Compound, Space group, Method, Result
F₇SmSn, "P2₁/c, #14", DFT (r2SCAN), effective mass of electrons at an angle of 3° to the normal of the ab plane 0.75 mₑ; electron effective mass along b 0.87 mₑ; effective mass of electrons at an angle of 3° to the crystallographic a axis 0.94 mₑ
O₂Pa₂S₂Se, "R3̄m, #166", r2SCAN+rVV10, mn* parallel to the (001) plane 4.9 mₑ; electron m* (∥ c) 3.8 mₑ
AgI₂Li, "P3m1, #156", r2SCAN+rVV10, mn* parallel to the (001) plane 0.26 mₑ; electron m* (∥ c) 0.29 mₑ
barium sulphate, "I4₁/amd, #141", DFT (r2SCAN), mn* parallel to the (001) plane 1.1 mₑ; electron m* (∥ c) 0.62 mₑ
Br₄PbZn, "I4₁/amd, #141", r2SCAN+rVV10, mn* parallel to the (001) plane 0.46 mₑ; electron m* (∥ c) 4.6 mₑ
O₅PuY, "C2/c, #15", DFT (r2SCAN), conduction-band effective mass at 3° from the c axis 2.2 mₑ; electron effective mass along b 3.0 mₑ; effective electron mass at 3° to the a* axis 9.5 mₑ
FeMoO₇V, "P1̄, #2", r2SCAN+U, effective mass of electrons at an angle of 47° to the crystallographic a axis 3.4 mₑ; conduction-band effective mass at 41° from the c axis 12 mₑ; me* at 35° from the (010) plane normal 36 mₑ
C2H8Br2Si2, Pbca, r2SCAN+rVV10, electron m* (∥ c) 0.50 mₑ; electron effective mass along b 1.1 mₑ; electron effective mass along the a axis 12 mₑ
NaYSe2, R-3m, r2SCAN+rVV10, mn* parallel to the (001) plane 0.47 mₑ; electron m* (∥ c) 0.68 mₑ
LiInAs2O7, C2, DFT (r2SCAN), electron m* at 19° relative to [101̄] 0.35 mₑ; electron effective mass along [101] 0.40 mₑ; electron effective mass along b 0.40 mₑ
Ge₂O₈PaPu, "I4̄m2, #119", DFT (r2SCAN), mn* parallel to the (001) plane 39 mₑ; electron m* (∥ c) 16 mₑ
CsH₂KPt, "R3m, #160", r2SCAN+rVV10, mn* parallel to the (001) plane 0.82 mₑ; electron m* (∥ c) 0.65 mₑ
CdCuO₄V, "Cmcm, #63", DFT (r2SCAN), electron m* (∥ c) 3.6 mₑ; electron effective mass along the a axis 13 mₑ; electron effective mass along b 29 mₑ
C₂₂H₂₈N₆O₈Zn, "P1̄, #2", r2SCAN+rVV10, electron effective mass along the a axis 1.4 mₑ
CsGdCdTe3, Cmcm, r2SCAN+rVV10, electron m* (∥ c) 23 mₑ; electron effective mass along the a axis 40 mₑ
CdF₆Sn, "R3̄, #148", DFT (r2SCAN), mn* parallel to the (001) plane 0.56 mₑ; electron m* (∥ c) 0.50 mₑ
C15H12Br2O3, P-1, r2SCAN+rVV10, electron effective mass along [11̄0] 20 mₑ
O₂₄P₆Sn₅, "R3̄, #148", DFT (r2SCAN), mn* parallel to the (001) plane 1.8 mₑ; electron m* (∥ c) 1.0 mₑ
NaO₄SiSm, "Pnma, #62", DFT (r2SCAN), electron m* (∥ c) 0.52 mₑ; electron effective mass along the a axis 0.54 mₑ; electron effective mass along b 0.57 mₑ
La2CuScS5, Cmc21, DFT (r2SCAN), electron effective mass along the a axis 1.0 mₑ; electron m* (∥ c) 1.1 mₑ; electron effective mass along b 3.8 mₑ
scandium(III) iodide, "R3̄, #148", r2SCAN+rVV10, mn* parallel to the (001) plane 2.2 mₑ; electron m* (∥ c) 7.0 mₑ
O₆RhSr₂Zn, "I4/m, #87", DFT (r2SCAN), mn* parallel to the (001) plane 1.1 mₑ; electron m* (∥ c) 20 mₑ
Nd₇O₄Se₈V, "Pbam, #55", DFT (r2SCAN), electron m* (∥ c) 6.0 mₑ
F₂ORu, "Immm, #71", r2SCAN+rVV10, electron effective mass along b 0.16 mₑ; electron effective mass along the a axis 14 mₑ
Rb2NbBr4Cl2, I4/mmm, r2SCAN+rVV10, mn* parallel to the (001) plane 2.2 mₑ; electron m* (∥ c) 1.4 mₑ
O₁₆SmV₄Y₃, "C222, #21", DFT (r2SCAN), electron effective mass along the a axis 1.0 mₑ; electron m* (∥ c) 1.4 mₑ; electron effective mass along b 1.4 mₑ
Rb2KZn2F7, I4/mmm, DFT (r2SCAN), mn* parallel to the (001) plane 0.48 mₑ; electron m* (∥ c) 0.51 mₑ
ordered Sn₀.₈Ge₀.₂Te, "I4, #79", r2SCAN+rVV10, mn* parallel to the (001) plane 0.15 mₑ; electron m* (∥ c) 0.45 mₑ
(C₈H₁₄N₂)Cl₂, "P1̄, #2", r2SCAN+rVV10, effective mass of electrons at an angle of 3° to the crystallographic a axis 1.1 mₑ; electron m* at 11° relative to [111] 9.1 mₑ; electron m* at 25° relative to [011̄] 25 mₑ
HfO₆TaV, "P4₂nm, #102", r2SCAN+U, mn* parallel to the (001) plane 8.5 mₑ; electron m* (∥ c) 3.1 mₑ
F₅H₂Hg, "P1, #1", r2SCAN+rVV10, electron m* at 4° relative to [011̄] 16 mₑ
CuFeO₆Y₂, "P2₁/c, #14", r2SCAN+U, electron effective mass along b 1.4 mₑ; effective mass of electrons at an angle of 19° to the normal of the ab plane 2.9 mₑ; effective mass of electrons at an angle of 19° to the crystallographic a axis 4.1 mₑ